Computed values

| compound | symmetry | system | method | result |
|---|---|---|---|---|
| In3NPAs | P3m1 | (11-20) surface, 4.0 Å film | r2SCAN | ionization potential 5.57 eV |
| Co3PdSi4 | R3, rhombohedral | - | PBEsol | lattice constant a 6.323 Å; lattice constant c 7.872 Å |